r2SCAN meta-GGA run on HfTaFe₄ (P6₃mc) finished: theoretical density = 11.52 g/cm3, ΔE vs. competing phases = 19 meV per atom, atomisation energy per atom = 5.65 eV atom⁻¹, total DOS at the Fermi energy = 0.52 per eV per atom
r2SCAN+rVV10 run on Ag₃Cr₂P₂S₁₀ (Cm) finished: theoretical density = 3.83 g/cm3, ΔE vs. competing phases = 100 meV per atom, atomisation energy per atom = 3.62 eV atom⁻¹
r2SCAN+rVV10 run on Na₂Ca(OH)₂S·6H₂O (P4mm) finished: enthalpy of formation = -1.24 eV atom⁻¹
r2SCAN meta-GGA run on Zr3Ru3As2P (P-62m) finished: average volume per atom = 16.0 Å^3/atom
r2SCAN+rVV10 run on MgGa₂Te₄ (Pmn2₁) finished: theoretical density = 5.04 g/cm3, atomisation energy per atom = 3.11 eV atom⁻¹
DD-RSH-CAM with spin-orbit coupling run on Hg₂As₂PBr (C2/c) finished: calculated minimum direct energy gap less the fundamental gap with the dielectric-dependent range-separated hybrid DD-RSH-CAM = 0.53 eV
r2SCAN meta-GGA run on KLa₂CuS₆ (C2/c) finished: theoretical density = 3.81 g/cm3, ΔE vs. competing phases = -4 meV per atom, atomisation energy per atom = 4.63 eV atom⁻¹
r2SCAN meta-GGA run on C11b niobium disilicide finished: enthalpy of formation = -0.42 eV atom⁻¹; vs expt.: NbSi2 (P6222): formation enthalpy -138 kJ/mol (298 K)